Simulation summary

Q: What does transition-state theory on r2SCAN+rVV10 give for the reaction GeH4(g) → GeH3* + H* (dissociative adsorption; GeH3 goes to the P atom and H to the Si atom) at the two atoms of one dimer (bare Si and bare P) on unpassivated, adsorbate-free Si(001) surface, 2×1 (2.36 nm² cell) (remark: this method missed its lab check on barriers)?
A: The lg(r/s⁻¹) per free surface site, gas → TS, 1 Torr, 400 °C is 1.3, the lg(r/s⁻¹) per free surface site, gas → TS, 1 Torr, 600 °C is 1.7, the lg(r/s⁻¹) per free surface site, gas → TS, 1 Torr, 800 °C is 2.0 and the lg(r/s⁻¹) per free surface site, gas → TS, 1 Torr, 1000 °C is 2.3.

Task: estimate the RPBE + harmonic transition-state theory on rescaled rev-vdW-DF2 geometries and vibrations result for near-surface H out-diffusion in Cu(111) (the most weakly bound atom of an adsorbed layer of 15.8 H atoms/nm² (8 per cell), with the others left on the surface, from its most stable site up to 2.15 Å deep to that on the surface, no tunneling) (remark: not checked against measurements; metastable, as a structure with another adatom moved lies lower).
Answer: common logarithm of the first-order rate constant (s⁻¹) at 200 °C 11.4, common logarithm of the first-order rate constant (s⁻¹) at 300 °C 11.7 and common logarithm of the first-order rate constant (s⁻¹) at 400 °C 11.9

Q: What does HSE06 give for the (223)[1$\bar{1}$0] symmetric tilt CSL boundary (Σ = 17) in diamond-lattice Si (remark: not checked against measurements; a lower structure may exist; may depend on the cell's size)?
A: The GBE (grain boundary energy) is 0.480 J/m^2.

Task: estimate the HSE06 result for D0a Ni$_3$Ta (r2SCAN structure, axes a < c < b).
Answer: mean Fermi velocity v$_F$ 5.06 ×10⁵ m/s

Task: estimate the transition-state theory with Eckart tunneling on PBE0-D3(BJ)//ωB97X-D3(BJ) result for the formation of MoO(OH)Br$_2$Cl from MoO$_2$Br$_2$ and HCl via gas-phase addition (remark: not checked against measurements; part of the path wasn't followed, so the barrier may be higher; may be far slower at low pressure).
Answer: base-10 logarithm of the limiting high-pressure rate constant k$_∞$ in cm³ molecule⁻¹ s⁻¹ at 100 °C -20.8, base-10 logarithm of the limiting high-pressure rate constant k$_∞$ in cm³ molecule⁻¹ s⁻¹ at 200 °C -19.3, base-10 logarithm of the limiting high-pressure rate constant k$_∞$ in cm³ molecule⁻¹ s⁻¹ at 300 °C -18.3 and base-10 logarithm of the limiting high-pressure rate constant k$_∞$ in cm³ molecule⁻¹ s⁻¹ at 400 °C -17.5

Task: estimate the PBEsol result for randomly placed P atoms on W sites in W (space group Im$\bar{3}$m, #229) (3.0 per 100 lattice sites).
Answer: density 19.3 g/cm3 and ΔV/V$_0$ vs. the defect-free crystal with equal site count (uncertainty ≥ 0.5 percentage points) -0.7 %

Task: estimate the transition-state theory with Eckart tunneling on PW6B95-D3(BJ)//ωB97X-D3(BJ) result for gas-phase ligand exchange between Zn(CH$_3$)$_2$ and SiH$_2$Cl$_2$ to form Zn(CH$_3$)Cl and SiH$_2$ClCH$_3$ (remark: not checked against measurements).
Answer: base-10 logarithm of the limiting high-pressure rate constant k$_∞$ in cm³ molecule⁻¹ s⁻¹ at 100 °C -26.9, base-10 logarithm of the limiting high-pressure rate constant k$_∞$ in cm³ molecule⁻¹ s⁻¹ at 200 °C -24.2, base-10 logarithm of the limiting high-pressure rate constant k$_∞$ in cm³ molecule⁻¹ s⁻¹ at 300 °C -22.4 and base-10 logarithm of the limiting high-pressure rate constant k$_∞$ in cm³ molecule⁻¹ s⁻¹ at 400 °C -21.2

Task: estimate the PBEsol result for CaCu$_5$ (space group P6/mmm, #191) (remark: not checked against measurements).
Answer: areal ballistic conductance for transport normal to the (0001) plane 0.928 ×10¹⁵ S/m², areal ballistic conductance for transport normal to the (10$\bar{1}$0) plane 0.678 ×10¹⁵ S/m², areal ballistic conductance for transport normal to the (11$\bar{2}$0) plane 0.703 ×10¹⁵ S/m², areal ballistic conductance for transport normal to the (10$\bar{1}$1) plane 0.893 ×10¹⁵ S/m² and mean ballistic G/A, averaged over all planes 0.805 ×10¹⁵ S/m²

Task: estimate the RPBE result for a pristine In–O bond near the a-Al$_2$O$_3$/bixbyite In$_2$O$_3$(001) interface (0.3 Å into the amorphous Al2O3 from interface 1, total charge 0, reaction: In-O + H2 → In-H + H-O) (remark: one path at one site in one model; the bonds that change differ from those named; not checked against measurements).
Answer: energy change from the isolated neutral site and gaseous H$_2$ to the initial state 1.49 eV and E$_{TS}$ relative to neutral site + H$_2$(g) 1.68 eV

Q: What does r²SCAN give for hcp Ru (11$\bar{2}$3)[1$\bar{1}$00] symmetric tilt grain boundary containing H (one solute atom per 0.83 nm²) (remark: not checked against measurements; the host has moments that may be an artifact)?
A: The surface binding energy of the solute relative to an interstitial site in bulk Ru, negative for binding, at the most stable site on either fracture surface is -0.99 eV.

Task: estimate the HSE06 on r2SCAN geometries result for an O atom (bonded to 1 In and 3 Zn; 3.17 Å from the defect) at interstitial H (charge -1; as a hydroxyl; nearest metals Zn at 2.4 Å, Zn at 2.5 Å, Zn at 2.6 Å, In at 2.8 Å and Zn at 3.1 Å) in amorphous InGaZnO_x (In/Ga/Zn molar ratio 1/1/2) (remark: such values missed their lab check; a learned potential made the glass; it may ionize in a larger cell; metals trap two of the electrons, and in HSE06 such forms are almost never as stable as charge +1).
Answer: NQCC C_Q for ¹⁷O -2.47 MHz

Q: What does transition-state theory on HSE06-D3(BJ)//r2SCAN+rVV10 give for the reaction O-H* + Hf(NMe2)4 → O-Hf(NMe2)3* + HNMe2 (Hf(NMe2)4 = tetrakis(dimethylamido)hafnium) at a full inhibitor layer of butyl(dimethylamino)dimethylsilane (bound by SiMe2(nBu)(NMe2) + H* → SiC6H15* + C2H7N; 2.1 per nm²), less one molecule per cell, on amorphous SiO$_2$ with 4.1×10¹⁴ OH/cm² (1.45 nm² cell, gas at 10 Pa) (remark: not checked against measurements; from a constrained structure, not a true saddle; one patch of a glass that a learned potential made; the slab has a lower form; with estimated vibrations)?
A: The Arrhenius activation energy E$_a$ with the adsorbed state as initial state, T = 250 °C is 0.17 eV, the log10 of the forward rate constant from the adsorbed state (s⁻¹) at 250 °C is 8.2, the log10(k_−1/s⁻¹) for the reverse step at 250 °C is 3.1 and the log10 of the reactive uptake coefficient at 250 °C is -0.5.

Q: What does r²SCAN give for an O atom (bonded to 2 In and 1 Zn; 3.81 Å from the defect) at an O vacancy holding one H (charge -1; as H on metal; the missing O was bonded to 2 In, 1 Ga and 1 Zn; nearest metals Zn at 1.8 Å, Ga at 1.9 Å, In at 2.0 Å, In at 2.6 Å and In at 3.8 Å) in reduced-density amorphous InGaZnO$_4$ (ρ = 5.24 g cm⁻³) (remark: not checked against measurements; a learned potential made the glass; it may ionize in a larger cell; metals trap two of the electrons, and in HSE06 such forms are almost never as stable as charge +1; without the cell's charged background, about 0.2 eV higher per unit of positive charge; with the core hole its sign may differ)?
A: The O 1s binding energy shift without final-state effects, relative to the O average in the defect-free film is -0.15 eV and the initial-state oxygen 1s core-electron binding energy minus that of the same atom without the defect is 0.05 eV.

Task: estimate the r2SCAN+rVV10 result for the short-circuited Ru(0001)/Pca2_1-Hf$_{0.5}$Zr$_{0.5}$O$_2$(111)/Ru(0001) heterostructure (6 cation planes thick, ordered alloy, hcp Ru strained to fit the film, abrupt single-domain model, polarization counted from cubic fluorite, with 1/2 N added for each outermost cation at its top interface, polarized away from the top interface) (remark: not checked against measurements).
Answer: internal electric field along the film normal (positive along the polarization) -0.6 MV/cm

Task: estimate the harmonic transition-state theory on optB88-vdW//rev-vdW-DF2 result for the surface reaction cyclo[C(CH$_2$CH$_3$)(SiH)CHCHCHCH](ads) → cyclo[C(CH$_2$CH$_3$)(Si)CHCHCHCH](ads) + H(ads) on NiSi(111) with mixed Ni/Si termination (remark: the same calculation in rev-vdW-DF2 missed its lab check on barriers; the surface itself rearranges).
Answer: log10 k$_f$(200 °C) in s⁻¹ 7.3, log10 k$_f$(300 °C) in s⁻¹ 8.3 and log10 k$_f$(400 °C) in s⁻¹ 9.1

Task: estimate the r²SCAN result for P at the coincidence interface of Cu(111) with β-Si3N4(0001) (one solute atom per 0.50 nm², matched at 9:1 surface cells, rotated by 0°, Si3N4 strained by -0.3% and -0.3%) (remark: this method missed its lab check; an idealized interface, with no sites tried inside the Si3N4; may not be fully relaxed; the conductor would break within itself first; the fracture surfaces are metastable; includes a transfer of charge that parted faces wouldn't have).
Answer: Rice-Wang change in work of separation per solute atom, solute on the Si$_3$N$_4$ fracture surface (negative if embrittling) 0.17 eV and change in work of separation per unit area, solute on the Si$_3$N$_4$ fracture surface 0.05 J/m^2